Calculated properties

monoclinic CaCuGe$_2$O$_6$ (space group C2/c) by r²SCAN => density ρ 4.79 g cm⁻³, E$_{compound}$ − E$_{competing}$ phases 49 meV/atom, atomization energy per atom 5.01 eV atom⁻¹
orthorhombic Cu$_2$MgGeSe$_4$ (space group Pmn2$_1$), neutral point defect V$_\text{Se}$ by r²SCAN => change in net magnetic moment per vacancy 0.00 Bohr magnetons
La2Ti3O9 (space group C2/m), (010) surface by r²SCAN => surface energy σ 1.33 J m⁻²
trigonal BiAlTeO$_6$ (space group P312) by r²SCAN => ε$_{elec}$ from r2SCAN 4.43